Simulation summary

1. Zr<sub>3</sub>Ti<sub>3</sub>Ge<sub>2</sub>Si in P-62m: DFT-PBEsol resistivity ρ at 300 K 42.6 uOhm cm
2. PtAs in P-3m1: rMS-RPBEl calculated VBM–CBM gap 0.00 eV